Computed values

We ran revTPSS on AgAuK2Te4Zr in C222, orthorhombic and found that its energy of mixing from K2Ag2ZrTe4 and K2Au2ZrTe4 in the C222 structure is 0.647 meV/atom.